First-principles data

amorphous indium gallium zinc oxide with an atomic ratio of In:Ga:Zn = 1:3:2, Ga atom (bonded to 4 O; 3.13 Å from the defect) at interstitial H (charge -1; as H on metal; nearest metals Ga at 1.8 Å, Zn at 1.8 Å, Zn at 2.8 Å, In at 2.9 Å and Ga at 3.1 Å) | r2SCAN meta-GGA (remark: such values missed their lab check; a learned potential made the glass; usually not the lowest form at this charge) | ⁷¹Ga quadrupolar coupling constant C_Q: -17.5 MHz | asymmetry parameter of the nuclear quadrupole interaction: 0.35
β-Si3N4(0001) with 6.0 NH2 and 6.0 NH per nm², band of the Si-N stretch of NH2 bonded to Si (3 modes per cell) at the reacting site before the step N-H* + Ru(EtCp)(dmpd) → N-Ru(EtCp)* + Hdmpd (dmpd = 2,4-dimethylpentadienyl), 1.5 nm² cell | DFT (PBEsol) (remark: not checked against measurements; rough, from few k-points) | infrared band strength per cell, summed over the two in-plane axes: 370 km/mol
alpha-quartz SiO2 in P3221, vacancy of O next to interstitial H, net spin 1 μB at charge 0 and 0 μB at charge -1, in a metastable form at charge 0 | HISS (remark: one charge is never the lowest (negative U); such values missed their lab check) | vertical PL energy, conduction band electron captured by the defect at q = 0: 0.19 eV | vertical optical transition energy for electron ionization at q = -1: 5.42 eV | vertical emission energy for radiative hole capture at charge state -1: 3.55 eV | vertical optical ionization energy, hole to the valence band, initial charge state 0: 8.78 eV
AlH(CH3)2 adsorbed on I-precovered (6.4 nm⁻²) Al-terminated Al3Ti(110), A = 1.4 nm² | r²SCAN+rVV10//rev-vdW-DF2 (remark: the same calculation in rev-vdW-DF2 missed its lab check on clean surfaces; the surface itself rearranges; the layer rearranges into a lower form than its reference; an adsorbed state may be short-lived; the layer has a lower arrangement that the search missed; it binds differently on the clean surface) | shift in adsorption energy vs. the clean surface (positive if weaker): 0.65 eV
the reaction CH3C(O)2CHC(O)O* + O* → CH3C(O)2CC(O)O* + OH* on Rh(100) | optB88-vdW//rev-vdW-DF2 (remark: not checked against measurements) | ΔE of reaction with adsorbates at infinite separation: 0.12 eV
cubic C (carbon) in Fd-3m, complex of a substitutional sulfur impurity and a substitutional beryllium impurity, charge -1, spin 1/2, about Cs symmetry, nucleus: C with 3 C at 1.50 to 1.54 Å and 1 S at 1.78 Å, 1.78 Å from the atom with the most spin | r²SCAN on HSE06 geometries | local spin population from Voronoi analysis: 0.088 electrons
wurtzite GaN in P63mc, Ge on Ga's site next to a vacancy of N, charge +1, spin 1/2, about C3v symmetry | HSE06 hybrid DFT | summed spin population Σρ(Ga): 0.32 electrons | summed spin population Σρ(Ge): 0.30 electrons | summed spin population Σρ(N): 0.37 electrons
fluorine-terminated m-HfO2(001) with a bridging F density of 7.6 nm⁻², Si atom (bonded to N and 3 C) of intact adsorbed SiMe3(NMe2), at a coverage of 0.95/nm² | r²SCAN ΔSCF on r²SCAN+rVV10 geometries (remark: not checked against measurements; one of several forms of this termination; the surface is metastable, as it has a lower form) | ΔBE(Si 2p3/2) vs. Si bonded to N and 3 C in Me3SiNMe2(g): 0.47 eV | ΔE_B^IS(Si 2p3/2) with respect to Si bound to N and 3 C in gaseous DMATMS: 1.44 eV | ΔE_FS(Si 2p3/2) relative to Si bonded to N and 3 C in gaseous (dimethylamino)trimethylsilane: -0.97 eV
cubic BAs (boron arsenide) in F-43m, As-site C at the 90° B-core Shockley partial, Burgers vector 1/6⟨112⟩, line along ⟨110⟩, glide plane (111), core structure: glide set, with the double-period reconstruction, one defect per 13.5 Å of line | r2SCAN meta-GGA (remark: this method missed its lab check in Si; includes the potential of a charged line, which depends on the cell) | E_b to the dislocation (E_b > 0 attractive), E_F − E_VBM = 0.11 eV: 0.39 eV | E_b to the dislocation (E_b > 0 attractive), E_F − E_VBM = 0.54 eV: 0.39 eV
the reaction Co(acac)3* → Co(acac)2* + acac* on Si-terminated CoSi2(111) precovered with 6.1 H per nm², 1.49 nm² cell, acac: acetylacetonate | RPBE//rev-vdW-DF2 (remark: DFT didn't follow the whole path) | transition-state energy referenced to the vapour-phase reactant: 2.10 eV
vacuum-separated ZrO2 (001) slab containing 6 cation layers and constructed from the monoclinic structure (space group P21/c), p(2×1), clean surfaces, 2 Dy on Zr sites plus 1 O vacancy per 54 Å², dopants one cation layer below the surface | PBEsol on r²SCAN+rVV10 geometries (remark: the same calculation in r2SCAN+rVV10 missed its lab check; includes a lasting rearrangement of the host; includes the doped film's leaving its phase with the dopants in the middle) | E(Dy at site) − E(Dy at mid-film), negative if favorable: -0.222 eV per Dy
loss of one O atom from adsorbed OCHCC(O)O to the Ir(100) surface, leaving CHCC(O)O* and O* | harmonic transition-state theory on RPBE//rev-vdW-DF2 (remark: the barrier may be too low, as DFT didn't follow the whole path) | log10(k_f/s⁻¹) at 200 °C: 2.5 | log10(k_f/s⁻¹) at 300 °C: 4.4 | log10(k_f/s⁻¹) at 400 °C: 5.7 | 300 °C reverse rate constant per site at unit coverages, log10(k/s⁻¹): 4.9